DFT results

orthorhombic-I HfO<sub>2</sub> (Pbca, No. 61), (010)-oriented surface, t<sub>film</sub> = 15.0 Å by HSE => mean distance to the nearest neighbour 2.065 Å, distance between the film's outermost nuclei 14.21 Å, shortest distance between two atoms 1.968 Å
CoIn<sub>8</sub> (P31m, No. 157), neutral V<sub>In</sub> center (next to 1 Co and 8 In), indium-rich, 27 atoms/cell by HSE (remark: doubtful: it includes the strain energy of another functional's geometry) => formation energy 0.7 eV